First-principles data

- Ag2In2SiS6 (Cc), Al substituting for Si, 1 in 4: r2SCAN+D3(BJ)-ATM (remark: doubtful: it includes the strain energy of another functional's geometry) substitution energy 0.23 eV
- Y$_{8}$Sb$_{3}$Te$_{4}$ (#12), As replacing Sb (AsSb) (site 1 of 2), 1 of 6 replaced: PET-OMAD-S (machine-learned potential) substitution energy -0.81 eV
- SnAl$_{4}$Ag$_{3}$Ba$_{2}$ (#21), Ge replacing Al (GeAl) (site 3 of 3), 1 of 12 replaced: MACE-MPA-0 (machine-learned potential) substitution energy -0.20 eV
- Ga$_{2}$Ag$_{2}$STe$_{3}$ (#5), As replacing Te (AsTe) (site 1 of 2), 1 of 12 replaced: GGA-PBEsol substitution energy 0.91 eV
- Bi$_{2}$RuZr$_{6}$ (#157), Na replacing Zr (NaZr) (14-fold site), 1 of 18 replaced: GGA-PBEsol substitution energy 1.80 eV
- AlGaPd$_{2}$Mg$_{4}$ (#187), Pt replacing Pd (PtPd) (next to 3 Al and 8 Mg), 1 of 8 replaced: GGA-PBEsol substitution energy -0.76 eV
- Zn$_{4}$CsP$_{3}$ (#123), Ge replacing P (GeP) (8-fold site), 1 of 12 replaced: AM05 substitution energy 0.98 eV
- ZnAg$_{2}$SiS$_{4}$ (#7), O replacing S (OS) (site 2 of 4), 1 of 16 replaced: HSE substitution energy -1.59 eV
- InNi$_{4}$Zr (#216), Co replacing Ni (CoNi), 1 of 16 replaced: vdW-DF-C09 (remark: doubtful: it includes the strain energy of another functional's geometry) substitution energy 0.27 eV
- ScCu4In (F-43m), Ag substituting for Cu, 1 in 16: r²SCAN substitution energy 0.49 eV
- MgCd2HgS4 (I-42m), Be substituting for Mg, 1 in 4: PET-OMat-S+D3(BJ) (machine-learned potential) substitution energy 1.03 eV
- L12 Rh$_{3}$V, Co replacing vanadium (Co$_{V}$), 1 of 8 replaced: AM05 (remark: doubtful: it includes the strain energy of another functional's geometry) substitution energy 1.95 eV
- VTiTa$_{3}$C$_{5}$ (#160), Hf replacing Ta (Hf$_{Ta}$) (site 3 of 3), 1 of 12 replaced: HSE (remark: doubtful: the cells may differ in a second way, such as a distortion that only some of them made, so their differences needn't come from the stated change) substitution energy -0.68 eV
- AlAg$_{2}$ (#129), In replacing Ag (InAg) (next to 12 Ag), 1 of 16 replaced: HSE substitution energy -0.30 eV
- VAg$_{2}$AsO$_{6}$ (#2), P replacing As (P$_{As}$), 1 of 4 replaced: GGA-PBEsol substitution energy -3.75 eV
- AlPdPt$_{2}$ (#69), Ga replacing Al (GaAl), 1 of 8 replaced: GGA-PBEsol substitution energy 0.85 eV
- Ag5Cu4 (C2/m), Mg substituting for Ag (site 2 of 3), 1 in 20: HSE (remark: doubtful: it includes the strain energy of another functional's geometry) substitution energy -0.57 eV
- Co$_{7}$Ti$_{4}$Ge$_{6}$ (#229), Li replacing Ti (LiTi), 1 of 8 replaced: r²SCAN substitution energy 1.05 eV
- Y2FeZnC (P4/mmm), Ni substituting for Fe, 1 in 6: SevenNet-l3i5 (machine-learned potential) substitution energy -0.43 eV
- B20 AlPt, vanadium replacing Pt, 1 of 16 replaced: HSE (remark: doubtful: it includes the strain energy of another functional's geometry) substitution energy 1.66 eV
- Al$_{8}$CuPt$_{2}$Rh (#89), Ni replacing Pt (NiPt) (next to 8 Al and 2 Cu), 1 of 4 replaced: GGA-PBEsol substitution energy 0.99 eV
- MnP$_{4}$ (#9), Fe replacing Mn (FeMn) (site 2 of 2), 1 of 8 replaced: r²SCAN substitution energy 0.35 eV
- Sn$_{7}$Ge$_{2}$Si$_{7}$ (#3), Bi replacing Sn (BiSn) (site 4 of 5), 1 of 14 replaced: r2SCAN+SOC (remark: doubtful: it includes the strain energy of another functional's geometry) substitution energy 1.28 eV
- SrCu2O3 (Cmmm), P substituting for O (6-fold site), 1 in 18: MACE-MPA-0 (machine-learned potential) substitution energy 4.73 eV